{"compound": "CaCuAs (calcium copper arsenide)", "space_group": "P-6m2, No. 187", "system": "(11-20)-oriented surface, d_slab = 4.1 Å", "method": "LDA", "remark": "doubtful: it includes the strain energy of another functional's geometry", "surface energy [J m-2]": 1.14}
{"compound": "YHfP2 (yttrium hafnium phosphide)", "space_group": "R-3m, No. 166", "system": "(11-20)-oriented surface, d_slab = 5.7 Å", "method": "HSE06", "remark": "doubtful: it includes the strain energy of another functional's geometry", "surface energy [J m-2]": 1.67}
{"compound": "Li2NiIn", "space_group": "F-43m", "system": "(110) surface, 4.3 Å film", "method": "PET-OMat-S (machine-learned potential)", "surface energy [J m-2]": 0.78}
{"compound": "TiSn2", "space_group": "Fddd", "system": "(010) surface, 4.8 Å film", "method": "HSEsol", "remark": "doubtful: it includes the strain energy of another functional's geometry", "surface energy [J m-2]": 1.00}
{"compound": "Ba4Mg5Y intermetallic", "space_group": "P4/mmm, No. 123", "system": "(110)-oriented surface, d_slab = 8.7 Å", "method": "optB88-vdW", "remark": "doubtful: it includes the strain energy of another functional's geometry", "surface energy [J m-2]": 0.70}
{"compound": "Hf5TaFe4 intermetallic", "space_group": "P4/mmm, No. 123", "system": "(110)-oriented surface, d_slab = 8.8 Å", "method": "PET-OMat-S (machine-learned potential)", "surface energy [J m-2]": 1.99}
{"compound": "AgRbH2Br4", "space_group": "I222, No. 23", "system": "(100)-oriented surface, d_slab = 9.2 Å", "method": "LDA", "remark": "doubtful: it includes the strain energy of another functional's geometry", "surface energy [J m-2]": 0.33}
{"compound": "TaMoN (tantalum molybdenum nitride)", "space_group": "P4/nmm, No. 129", "system": "(110)-oriented surface, d_slab = 10.8 Å", "method": "r2SCAN+SOC", "surface energy [J m-2]": 2.53}
{"compound": "MgS2", "space_group": "Pa-3", "system": "(110) surface, 8.6 Å film", "method": "PBEsol+D3", "remark": "doubtful: it includes the strain energy of another functional's geometry", "surface energy [J m-2]": 1.08}
{"compound": "YAgAl intermetallic", "space_group": "P-6m2, No. 187", "system": "(11-20)-oriented surface, d_slab = 11.4 Å", "method": "r²SCAN", "remark": "doubtful: the cells may differ in a second way, such as a distortion that only some of them made, so their differences needn't come from the stated change", "surface energy [J m-2]": 1.32}
{"compound": "Fe4CoPdNi2 intermetallic", "space_group": "I4mm, No. 107", "system": "(100)-oriented surface, d_slab = 5.4 Å", "method": "PET-OMat-S (machine-learned potential)", "surface energy [J m-2]": 2.25}
{"compound": "Sc5AuAl4", "space_group": "P4/mmm", "system": "(110) surface, 7.1 Å film", "method": "r²SCAN", "surface energy [J m-2]": 1.38}
{"compound": "ZrTiAg intermetallic", "space_group": "P4/nmm, No. 129", "system": "(001)-oriented surface, d_slab = 9.3 Å", "method": "LDA", "remark": "doubtful: it includes the strain energy of another functional's geometry", "surface energy [J m-2]": 1.81}
{"compound": "Mg3HfAu4", "space_group": "P4/mmm", "system": "(110) surface, 9.1 Å film", "method": "r²SCAN", "surface energy [J m-2]": 1.10}
{"compound": "NbTiCN", "space_group": "C2/m, No. 12", "system": "(100)-oriented surface, d_slab = 8.7 Å", "method": "PBEsol", "surface energy [J m-2]": 1.64}
{"compound": "YCuIn", "space_group": "P-62m", "system": "(10-10) surface, 6.4 Å film", "method": "PET-MAD-S 1.6 (machine-learned potential)", "surface energy [J m-2]": 1.42}